{"formula": "KCrP2Se5S2", "sg": "C2", "xc": "r2SCAN+rVV10", "m_e* [m0]": 2.00}
{"formula": "monoclinic BaCuTaS4", "sg": "P2_1/m", "xc": "r2SCAN+rVV10", "m_e* [m0]": 1.00}
{"formula": "orthorhombic Cu2TiS3", "sg": "Cmc2_1", "xc": "r²SCAN", "m_e* [m0]": 1.10}
{"formula": "triclinic C20H24F6N6O2Si", "sg": "P-1", "xc": "r2SCAN+rVV10", "m_e* [m0]": 4.50}
{"formula": "monoclinic C6H9Cl3O", "sg": "P2_1/c", "xc": "r2SCAN+rVV10", "m_e* [m0]": 9.60}
{"formula": "orthorhombic Cs2ZnTiS4", "sg": "Fddd", "xc": "r2SCAN+rVV10", "m_e* [m0]": 2.30}
{"formula": "monoclinic LaPS4", "sg": "P2_1/m", "xc": "r2SCAN+rVV10", "m_e* [m0]": 1.00}
{"formula": "hexagonal SrZnOTe", "sg": "P6_3mc", "xc": "r²SCAN", "m_e* [m0]": 0.23}
{"formula": "monoclinic Na2CaGe6O14", "sg": "C2", "xc": "r²SCAN", "m_e* [m0]": 0.40}
{"formula": "trigonal InGaTeSe", "sg": "P3m1", "xc": "r2SCAN+rVV10", "m_e* [m0]": 0.17}
{"formula": "K3BrF2", "sg": "Immm", "xc": "r2SCAN+rVV10", "m_e* [m0]": 0.49}
{"formula": "BaNbVO6", "sg": "P3", "xc": "r²SCAN", "m_e* [m0]": 13.00}
{"formula": "orthorhombic CuP4Se3I", "sg": "Cmce", "xc": "r2SCAN+rVV10", "m_e* [m0]": 1.50}
{"formula": "orthorhombic Sr2YCu2CoO7", "sg": "Fmmm", "xc": "r2SCAN+U", "m_e* [m0]": 1.00}
{"formula": "triclinic C12H10Cl3N2Sb", "sg": "P-1", "xc": "r2SCAN+rVV10", "m_e* [m0]": 3.80}
{"formula": "cubic Rb4U3PuS12", "sg": "Im-3m", "xc": "r2SCAN+rVV10", "m_e* [m0]": 8.60}